DFT results

With r2SCAN, we obtain for Ti2RuBe(103) surface [P4/mmm, tetragonal] a surface energy per unit area of 2.6 J m⁻².
Calculations on BN [F-43m] with r²SCANh yield a total magnetic moment per atom of 0.0 Bohr magnetons per atom.
Calculations on Ti4Sb2S11 [P-1, triclinic] with the study of doping limits (r²SCAN+rVV10, against HSE06's band edges) yield an n-type doping limit below the CBM of -0.66 eV.
Calculations on ZnBeS2 [Pmn21, orthorhombic] with HSE06 yield a hole Fermi surface complexity factor (HSE06) of 1.7, a hole mass mh along the lowest-mass direction with the HSE06 hybrid functional of 0.32 m_e, a largest principal hole effective mass (HSE06) of 2.42 m_e, a minimum vertical separation between the two highest valence bands near the VBM (HSE06) of 0.27 eV, an assured hole Fermi surface complexity factor (HSE06) of 1.7 and an assured hole density-of-states effective mass (HSE06) of 1.03 m_e.
Calculations on CsPbSi2O4Cl [P-3m1, trigonal] with r2SCAN yield a mean atomic volume of 25 Å³/atom.
With r2SCAN, we obtain for Mn5RhIr4Pd(001) surface [I4mm, tetragonal] (slab: large) an Ead of N using r²SCAN of -0.86 eV, an Ead of O using r²SCAN of 0.23 eV and a difference in adsorption energies (N minus O) at the r²SCAN level of -1.09 eV.
With r2SCAN, we obtain for Ga2Ti3O8(10-14) surface [R-3m, rhombohedral] a work function φ of 4.9 eV.
Calculations on Ca6Sc2O9 [P-31m, trigonal] with r2SCAN yield a shear modulus G of 77 GPa and a Young's modulus (Y) of 189 GPa.